Calculated properties

monoclinic hafnium dioxide [P2₁/c, monoclinic], Li–Ba complex (Liᵢ–Ba_Hf), lowest-energy structure taken separately for each charge; r²SCAN (remark: not checked against measurements); charge-state -1 relaxation volume, Fermi level pinned to the valence band edge: 26.7 Å3; relaxation volume ΔV_rel of the -1 charge state, Fermi energy at the conduction band edge: 25.8 Å3; rate of change of the formation energy with equibiaxial tensile strain in (001), charge -1, Fermi level at the top of the valence band: -393 meV/%; dE_f/dε (uniaxial stress ∥ [100], tensile ε > 0, q = -1, EF = E_VBM): -188 meV/%